Computed values

Ba$_{2}$CaTe$_{3}$ (space group P$\bar{3}$m1)
functional: r2SCAN+rVV10
Ba phonon band center: 85 cm-1
Ca phonon band center: 144 cm-1
Te phonon band center: 86 cm-1

H$_{2}$Na$_{2}$Pd (space group I4/mmm), electrons
functional: HSE06 + SOC
Seebeck coefficient at 900 K and a carrier concentration of 1e+18 cm⁻³: -59 μV/K
Seebeck coefficient at 900 K and a carrier concentration of 1e+19 cm⁻³: -60 μV/K
Seebeck coefficient at 900 K and a carrier concentration of 1e+20 cm⁻³: -66 μV/K
Seebeck coefficient at 900 K and a carrier concentration of 1e+21 cm⁻³: -57 μV/K

AgS$_{3}$ScSr (space group P2$_{1}$/m)
functional: DFT-r2SCAN
high-frequency dielectric constant: 6.38
ionic contribution to the dielectric constant: 11.3
index of refraction: 2.53
birefringence magnitude: 0.230
sub-gap reflectivity R: 0.187
electronic part of the polarisability (α$_{el}$): 20.1 Å³ per formula unit

BCoSr (space group P4/nmm)
functional: DFT-r2SCAN
ħΩ_p: 1.9 eV
square root of the mean-square Fermi velocity: 0.39 ×10⁶ m/s
D(E$_{F}$) including both spins: 0.17 per eV per atom
electron–phonon coupling constant λ: 0.07
electron–phonon transport coupling constant λ$_{tr}$: 0.07
energy below which phonons contribute 50% of the transport coupling constant λ$_{tr}$: 24 meV

InPd$_{2}$Th$_{2}$ (space group P4/mbm)
functional: DFT-r2SCAN
√⟨u²⟩ per Cartesian component for Th at 298 K: 0.086 Å
√⟨u²⟩ per Cartesian component for Pd at 298 K: 0.100 Å
√⟨u²⟩ per Cartesian component for In at 298 K: 0.103 Å

Bi$_{2}$MgPd$_{2}$Zr (space group I$\bar{4}$2d), at 600 K
functional: DFT-r2SCAN
remark: metallic, and in good metals electrons carry most of the heat; the lattice part leaves out scattering by electrons, so may be too high
κ$_{lat}$ (a axis): 2.4 W/(m K)
lattice thermal conductivity along the b axis: 2.4 W/(m K)
lattice thermal conductivity along the c axis: 2.3 W/(m K)

rubidium hexabromotitanate(IV) (space group Fm$\bar{3}$m), holes
functional: r2SCAN + SOC
Seebeck coefficient at 300 K and a carrier concentration of 1e+18 cm⁻³: 627 μV/K
Seebeck coefficient at 300 K and a carrier concentration of 1e+19 cm⁻³: 430 μV/K
Seebeck coefficient at 300 K and a carrier concentration of 1e+20 cm⁻³: 245 μV/K
Seebeck coefficient at 300 K and a carrier concentration of 1e+21 cm⁻³: 104 μV/K

Ba5Bi3O (space group I4/mcm)
functional: r2SCAN+rVV10
Ba phonon band center: 78 cm-1
Bi phonon band center: 60 cm-1
O phonon band center: 288 cm-1

AlO$_{3}$Si (space group P$\bar{3}$1m), at 300 K
functional: DFT-r2SCAN
lattice thermal conductivity along the a axis within a single 100 nm grain: 33 W/(m K)
intragrain lattice thermal conductivity along b for a grain size of 100 nm: 33 W/(m K)
phonon thermal conductivity in the c direction inside one 100 nm grain: 12 W/(m K)

γ-indium(III) selenide, at 300 K
functional: r2SCAN+rVV10
Λ$_{median}$ of heat-carrying phonons: 67 nm
median group speed of heat-conducting phonon modes: 1.5 km/s
κ-weighted median phonon relaxation time: 40 ps

GeLa$_{2}$S$_{5}$ (space group P2$_{1}$/c)
functional: DFT-r2SCAN
energy above the convex hull: 0.0 meV atom⁻¹
cohesive energy: 5.08 eV per atom
ρ: 4.41 g/cc
measured: density = 4.55 g/cm³ (monoclinic, calculated from X-ray cell)

AgAlLa$_{2}$S$_{5}$ (space group Cmc2$_{1}$)
functional: DFT-r2SCAN
remark: signs depend on the cell's orientation
SHG coefficient d$_{32}$: -8.59 pm/V
SHG coefficient d$_{31}$: 0.57 pm/V
SHG coefficient d$_{33}$: 0.16 pm/V

CuV3O8 (space group P-1)
functional: DFT-r2SCAN
remark: without LO-TO splitting
top zone-centre optical mode: 933 cm-1

Sr2HoRuO6 (space group P21/c)
functional: DFT-r2SCAN
heat of formation: -2.8 eV per atom

BaCa$_{2}$Te$_{3}$ (space group P$\bar{3}$m1), at 600 K
functional: r2SCAN+rVV10
cubic force at classical thermal amplitudes (% of harmonic): 29
four-phonon scattering as a percentage of all scattering of heat-carrying phonons: 17
100 × κ$_{C}$/(κ$_{P}$ + κ$_{C}$): 7

Ba$_{3}$O$_{4}$Sn (space group Pmn2$_{1}$)
functional: DFT-r2SCAN
heat of formation: -2.5 eV per atom